MnO2(100) [P4_2/mnm] with a MgGeAs2(110) [I-42d] overlayer by r2SCAN+rVV10 with HSE06 band edges → valence band offset (film relative to the substrate) 1.16 eV, conduction band offset (film relative to the substrate) 0.899 eV
P-43m Cu3NbSe4(100) on I-4 Cu2ZnSnSe4(001) by r2SCAN+rVV10 with HSE06 band edges → valence band offset (film relative to the substrate) -1.22 eV, conduction band offset (film relative to the substrate) 0.165 eV
Ge(100) [Fd-3m] with a Xe(100) [Fm-3m] overlayer by r2SCAN+rVV10 with HSE06 band edges → valence band offset (film relative to the substrate) -3.82 eV, conduction band offset (film relative to the substrate) 2.48 eV
BN(0001) [P6_3/mmc] with a RbO(011) [Immm] overlayer by r2SCAN+rVV10 with HSE06 band edges → valence band offset (film relative to the substrate) 3.83 eV, conduction band offset (film relative to the substrate) 1.82 eV